{"compound": "TiNbWAl", "space_group": "P4mm", "method": "DFT-PBEsol", "remark": "without LO-TO splitting", "top optical phonon [cm⁻¹]": 310}
{"compound": "ScAgH₄Cr₂O₁₀", "space_group": "P1̄", "method": "DFT-HSE06", "theoretical widest gap near the Fermi level [eV]": 3.382, "theoretical gap between filled and empty levels [eV]": 3.382}
{"compound": "CaSnF₆(001)", "space_group": "Fm3̄m", "system": "12.7 Å film", "method": "WC", "theoretical band gap [eV]": 4.8}
{"compound": "K₅AuBi₂", "space_group": "R3̄m", "system": "neutral K on the Au site (K_Au), 32-atom cell", "method": "DFT-r2SCAN", "mean outward shift of the defect site's first shell of neighbours [Å]": 0.207, "largest shift of a host atom [Å]": 0.694}
{"compound": "BaYPt₂P₂", "space_group": "P3̄m1", "system": "neutral Y vacancy (V_Y), 24-atom cell", "method": "DFT-r2SCAN", "mean outward shift of the defect site's first shell of neighbours [Å]": -0.010, "largest shift of a host atom [Å]": 0.036}
{"compound": "GaAl₅As₅Sb", "space_group": "P3m1", "system": "neutral As on the Al site (As_Al) (site 1 of 5), 48-atom cell", "method": "DFT-r2SCAN", "theoretical gap between filled and empty levels [eV]": 0.155}
{"compound": "L21 PrAu₂In", "method": "LDA+U", "remark": "doubtful: the cells may be in different spin or electronic states, so their differences needn't come from the stated change", "density of states within about 0.2 eV of the Fermi level [states/eV per atom]": 1.991, "spin polarisation near the Fermi level [%]": 79.07, "largest spin moment on one atom [μB]": 2.022}
{"compound": "SnGe₅Si₈", "space_group": "Imm2", "system": "P substitutional on Ge (P_Ge) (site 3 of 5), 1 in 10", "method": "PET-MAD-S 1.6 (machine-learned potential)", "substitution energy [eV]": 0.3}
{"compound": "Mn₂NiO₈", "space_group": "P3̄", "system": "freestanding sheet, 2 layers", "method": "rVV10", "cleavage energy [J/m²]": 0.3}
{"compound": "Mn2FeNi", "space_group": "I-4m2", "system": "(100) surface, 5.2 Å film", "method": "SOGGA", "remark": "doubtful", "net moment [μB per atom]": 1.0}
{"compound": "LiH₂SeI", "space_group": "Pmma", "system": "neutral I vacancy (V_I), 40-atom cell, from the pure elements", "method": "TM", "remark": "doubtful: it includes the strain energy of another functional's geometry", "defect formation energy [eV]": 3.0}
{"compound": "YRh₂B₂C", "space_group": "I4/mmm", "method": "PET-OMAD-S (machine-learned potential)", "volume [Å³ per atom]": 12}
{"compound": "PdAu₈Zn₆(0001)", "space_group": "R3̄", "system": "10.6 Å film", "method": "DFT (LDA)", "theoretical band gap [eV]": 0.0}
{"compound": "Bi₂FeAlO₆", "space_group": "R3̄", "system": "neutral Al on the Fe site (Al_Fe), 40-atom cell, from the pure elements", "method": "DFT-r2SCAN", "remark": "not the ground state", "defect formation energy [eV]": -4.2}
{"compound": "InBi", "space_group": "P4/nmm", "system": "Sn substituting for Bi, 1 in 16", "method": "DFT-PBEsol", "substitution energy [eV]": 0.2}
{"compound": "ErIr2Si2", "space_group": "I4/mmm", "system": "neutral Er vacancy, 25-atom cell", "method": "HSE12s", "remark": "doubtful", "density of states within about 0.4 eV of the Fermi level [states/eV per atom]": 0.264}
{"compound": "Cs₂LiPO₄", "space_group": "Cmc2₁", "system": "neutral Cs vacancy (V_Cs) (7-fold site), 32-atom cell", "method": "MS-B86bl", "theoretical widest gap near the Fermi level [eV]": 5.406, "theoretical gap between filled and empty levels [eV]": 0.000}
{"compound": "KGeF₂Cl", "space_group": "P2₁/m", "system": "neutral F vacancy (V_F), 40-atom cell", "method": "DFT (LDA)", "net spin moment of the cell [μB]": 1, "largest spin moment on one atom [μB]": 0.157}
{"compound": "CuNiIrS4", "space_group": "Imma", "system": "Rh substituting for Ir, 1 in 4", "method": "r2SCAN+SOC", "remark": "doubtful: it includes the strain energy of another functional's geometry", "substitution energy [eV]": -0.3}
{"compound": "HfZr2TiSi8", "space_group": "Amm2", "method": "DFT-PBEsol", "bulk modulus [GPa]": 137}
{"compound": "CrMnNi₆", "space_group": "P4/mmm", "system": "neutral Ni vacancy (V_Ni) (next to 4 Cr and 8 Ni), 32-atom cell", "method": "DFT-r2SCAN", "density of states within about 0.4 eV of the Fermi level [states/eV per atom]": 0.918, "spin polarisation near the Fermi level [%]": 10.46, "net spin moment of the cell [μB]": 34.49, "largest spin moment on one atom [μB]": 3.664}
{"compound": "BeSiSb₂", "space_group": "I4̄2d", "system": "Ge substitutional on Si (Ge_Si), 10% Ge", "method": "DFT-HSE06", "theoretical widest gap near the Fermi level [eV]": 0.846, "theoretical gap between filled and empty levels [eV]": 0.846}
{"compound": "LaThPt₄Si₄", "space_group": "C2/m", "system": "neutral Pt on the Si site (Pt_Si) (site 2 of 2), 30-atom cell", "method": "DFT-r2SCAN", "density of states within about 0.4 eV of the Fermi level [states/eV per atom]": 0.496}
{"compound": "Cd2Be4Se5S", "space_group": "P1", "method": "MS0", "mean electron mass [electron masses]": 0.27}
{"compound": "La₂Sn₂O₇", "space_group": "Fd3̄m", "system": "C substitutional on O (C_O) (next to 2 Sn), 1 in 28", "method": "DFT-PBEsol", "theoretical widest gap near the Fermi level [eV]": 0.718, "theoretical gap between filled and empty levels [eV]": 0.718, "observed": "undoped La2Sn2O7 (pyrochlore, Fd-3m): band gap = 4.5 eV"}
{"compound": "ordered CuZn₁.₅Hg₀.₅BSe₄", "space_group": "C2", "method": "DFT-PBEsol", "volume [Å³ per atom]": 20}
{"compound": "RhPt2Ni5", "space_group": "I4/mmm", "method": "DFT-PBEsol", "density of states within about 0.4 eV of the Fermi level [states/eV per atom]": 1.571, "spin polarisation near the Fermi level [%]": -33.79, "highest zone-centre vibration of the computed cell [cm⁻¹]": 286.9, "largest spin moment on one atom [μB]": 0.797}
{"compound": "ordered Ge₀.₈₇₅Si₀.₁₂₅", "space_group": "Pm", "system": "Al substitutional on Ge (Al_Ge) (site 7 of 7), 1 in 28", "method": "DFT-HSE06", "substitution energy [eV]": 0.5}
{"compound": "Co₂HfSi₂", "space_group": "I4/mmm", "system": "Ir substitutional on Hf (Ir_Hf), 1 in 5", "method": "vdW-DF-C09", "remark": "doubtful: it includes the strain energy of another functional's geometry", "substitution energy [eV]": 3.5}
{"compound": "Cd5ZnSe4Te2", "space_group": "Cm", "system": "neutral Te vacancy (next to 2 Cd and 2 Zn), 36-atom cell, from the pure elements", "method": "DFT (LDA)", "remark": "doubtful: it includes the strain energy of another functional's geometry", "defect formation energy [eV]": 3.0}
{"compound": "ordered PbS₀.₅Se₀.₅", "space_group": "P4/mmm", "method": "DFT-r2SCAN", "lattice constant a [Å]": 4.301, "lattice constant c [Å]": 6.078}
{"compound": "Sc4GeN3", "space_group": "P63/mmc", "system": "Sn substituting for Ge, 25% Sn", "method": "DFT-PBEsol", "density of states within about 0.4 eV of the Fermi level [states/eV per atom]": 0.190}